Q: What does r2SCAN give for tetragonal LiMg<sub>2</sub> intermetallic (I4/mmm) (remark: −0.35 eV and −0.37 eV on other faces)?
A: The ΔE(Cl*) − ΔE(OH*) computed with r2SCAN is -0.923 eV.